Computed values

* silicon (Si) (Fd-3m), substitutional Au on the Si site at the 90° Shockley partial dislocation, Burgers vector 1/6⟨112⟩, line along ⟨110⟩, glide plane (111), core structure: glide set, with the double-period reconstruction, one defect per 15.4 Å of line: r2SCAN (remark: this method missed its lab check; may be wrong, to judge by measurements) Eb to the dislocation (Eb > 0 attractive), EF at midgap, q_core = -1, q_bulk = 0 1.35 eV
* gallium(III) nitride (GaN) (P63mc), Li interstitial at the c-type screw TD, [0001] Burgers vector, [0001] line, energetically preferred core among those found, defect–defect distance along the line 10.4 Å: HSE06 on r2SCAN geometries (remark: the same calculation in r2SCAN missed its lab check in Si) dislocation binding energy of the defect with charge +1, positive if attractive 1.02 eV
* SiC (P63mc), interstitial C at the Si core of the basal 30° Shockley partial, 4H polytype, Burgers vector 1/3⟨1-100⟩, line along ⟨11-20⟩, glide plane (0001), core structure: glide set, with its core atoms paired along the line, one defect per 12.3 Å of line: HSE06 on r2SCAN geometries (remark: the same calculation in r2SCAN missed its lab check in Si) binding energy to the dislocation (positive = attractive) at a Fermi level 0.72 eV above the VBM 2.35 eV, binding energy to the dislocation (positive = attractive) at a Fermi level 2.96 eV above the VBM 2.37 eV
* rhodium metal (Rh) (Fm-3m), substitutional Mo on the Rh site at the 1/2⟨110⟩ 60° dislocation, b = 1/2⟨110⟩, line direction ⟨110⟩, slip plane (111), defect spacing of 8.0 Å along the line: r2SCAN on PBEsol geometries (remark: this method missed its lab check in other metals) binding energy to the dislocation (positive = attractive) 0.26 eV
* germanium (Ge) (Fd-3m), Li on an interstitial site at the Shockley partial with a 30° angle between Burgers vector and dislocation line, Burgers vector 1/6⟨112⟩, line along ⟨110⟩, glide plane (111), core structure: glide set, with its core atoms paired along the line, one defect per 16.1 Å of line: HSE06 on r2SCAN geometries (remark: the same calculation in r2SCAN missed its lab check in Si; an electronic state is unsure) binding energy to the dislocation (positive = attractive) at a Fermi level 0.11 eV above the VBM 0.34 eV, binding energy to the dislocation (positive = attractive) at a Fermi level 0.61 eV above the VBM 0.34 eV
* gallium(III) arsenide (GaAs) (F-43m), silicon on the arsenic sublattice at the As-core 30° Shockley partial dislocation, Burgers vector 1/6⟨112⟩, line along ⟨110⟩, glide plane (111), core structure: glide set, with its core atoms paired along the line, one defect per 16.0 Å of line: r2SCAN (remark: this method missed its lab check in Si; includes the potential of a charged line, which depends on the cell) binding energy to the dislocation (positive = attractive) at a Fermi level 0.1 eV above the VBM 0.61 eV, binding energy to the dislocation (positive = attractive) at a Fermi level 0.65 eV above the VBM 0.61 eV
* molybdenum (Mo) (Im-3m), C on an interstitial site at the 90° (edge) 1/2⟨111⟩ dislocation, b = 1/2⟨111⟩, line direction ⟨112⟩, slip plane (110), defect spacing of 7.7 Å along the line: PBEsol (remark: the same calculation in r2SCAN missed its lab check in other metals) binding energy to the dislocation (positive = attractive) 1.64 eV
* Ir (Fm-3m), interstitial Ir at the 1/2⟨110⟩ edge dislocation, Burgers vector 1/2⟨110⟩, line along ⟨112⟩, glide plane (111), one defect per 9.4 Å of line: r2SCAN on PBEsol geometries (remark: this method missed its lab check in other metals; may not be converged with the cell's size) binding energy to the dislocation (positive = attractive) 8.53 eV
* copper (Cu) (Fm-3m), Ni_Cu at the 1/2⟨110⟩ edge dislocation, b = 1/2⟨110⟩, line direction ⟨112⟩, slip plane (111), defect spacing of 8.7 Å along the line: PBEsol (remark: the same calculation in r2SCAN missed its lab check) binding energy to the dislocation (positive = attractive) 0.03 eV
* W (Im-3m), interstitial S at the 1/2⟨111⟩ edge dislocation, Burgers vector 1/2⟨111⟩, line along ⟨112⟩, glide plane (110), one defect per 7.7 Å of line: RPBE on PBEsol geometries (remark: the same calculation in r2SCAN missed its lab check) binding energy to the dislocation (positive = attractive) 5.94 eV
* Ru (P63/mmc), interstitial F at the basal ⟨a⟩ edge dislocation, Burgers vector 1/3⟨11-20⟩, line along ⟨1-100⟩, glide plane (0001), one defect per 9.3 Å of line: r2SCAN on PBEsol geometries (remark: this method missed its lab check in other metals) binding energy to the dislocation (positive = attractive) 4.11 eV
* Al (Fm-3m), interstitial F at the 1/2⟨110⟩ edge dislocation, Burgers vector 1/2⟨110⟩, line along ⟨112⟩, glide plane (111), one defect per 9.8 Å of line: PBEsol (remark: the same calculation in r2SCAN missed its lab check) binding energy to the dislocation (positive = attractive) 0.57 eV